First-principles data

r2SCAN run on Cs2ZrBr3I3 (No. 160), under biaxial strain of +2% in the (0001) plane finished: perpendicular strain ε_⊥ along the (0001) normal = -1.101 %
r2SCAN run on klockmannite CuSe (P63/mmc), +1.5% biaxial strain in the (0001) plane finished: perpendicular strain ε_⊥ along the (0001) normal = -0.555 %
PBEsol run on ordered Ga0.875Al0.125P (No. 156), under biaxial strain of -2% in the (0001) plane finished: perpendicular strain ε_⊥ along the (0001) normal = 0.833 %
r2SCAN run on Ge11C (No. 156), under biaxial strain of -0.8% in the (0001) plane finished: perpendicular strain ε_⊥ along the (0001) normal = 0.276 %
PBEsol run on Ba2LaTaO6 (No. 148), under biaxial strain of +2% in the (0001) plane finished: perpendicular strain ε_⊥ along the (0001) normal = -1.794 %
PBE run on geikielite (magnesium metatitanate), under biaxial strain of -1% in the (0001) plane finished: perpendicular strain ε_⊥ along the (0001) normal = 0.652 %
r2SCAN run on Sc2YInO6 (R3), +0.5% biaxial strain in the (0001) plane finished: perpendicular strain ε_⊥ along the (0001) normal = -0.492 %
PBE run on ordered Ge0.25Si0.75 (No. 160), under biaxial strain of +3% in the (0001) plane finished: perpendicular strain ε_⊥ along the (0001) normal = -1.082 %
rev-vdW-DF2 run on GeBi2Sb2Te7 (No. 156), under biaxial strain of -0.8% in the (0001) plane finished: perpendicular strain ε_⊥ along the (0001) normal = 0.842 %
r2SCAN run on ScCu3Se3 (No. 148), under biaxial strain of +1.5% in the (0001) plane finished: perpendicular strain ε_⊥ along the (0001) normal = -0.982 %
PBE+D3(BJ) run on ordered In0.5Ga0.5Se0.5Te0.5 (No. 187), under biaxial strain of -0.5% in the (0001) plane finished: perpendicular strain ε_⊥ along the (0001) normal = 0.397 %
PBE+D3(BJ) run on CdCl2-type nickel dichloride (No. 166), under biaxial strain of -4.5% in the (0001) plane finished: perpendicular strain ε_⊥ along the (0001) normal = 3.114 %
PBE run on ordered Si0.5Sn0.5 (No. 156), under biaxial strain of +1.5% in the (0001) plane finished: perpendicular strain ε_⊥ along the (0001) normal = -0.821 %
PBE run on NdLa (No. 166), under biaxial strain of +1.5% in the (0001) plane finished: perpendicular strain ε_⊥ along the (0001) normal = -1.073 %
PBE+D3(BJ) run on ordered InSe0.75S0.25 (No. 156), under biaxial strain of +2.4% in the (0001) plane finished: perpendicular strain ε_⊥ along the (0001) normal = -2.192 %
PBEsol run on YSc4N5 (No. 166), under biaxial strain of -1.5% in the (0001) plane finished: perpendicular strain ε_⊥ along the (0001) normal = 0.714 %